Computed values

MoNbS4, two-dimensional crystal, under an in-plane biaxial strain of +4%; GFN1-xTB (tight binding); calculated VBM–CBM gap 0.00 eV
Co5Ni3 (space group Cmmm); PBEsol+SOC; calculated VBM–CBM gap 0.00 eV
Zr4GaSiC2 (space group P-6m2), -1.2% biaxial strain in the (10-10) plane; DFT (PBEsol); calculated VBM–CBM gap 0.00 eV
AsCuZn (space group P63mc), -3% equibiaxial strain in (11-20); SCAN+rVV10; calculated VBM–CBM gap 0.00 eV